HSE predicts that the (110) surface of Lu2Ge2O7 in C2/m (5.4 Å film) has a computed band gap of 5.0 eV.
HSE gives the (010) MgCdS2 surface in Pmmn (t_film = 13.2 Å) a computed band gap of 2.2 eV.
HSE gives the (001) CaRu4Sn6 surface in I-42m (t_film = 14.7 Å) a computed band gap of 0.0 eV.
HSE predicts that a thin (110)-oriented layer of GdCu (~12 Å thick, outermost Cu replaced by In) has a computed band gap of 0.0 eV.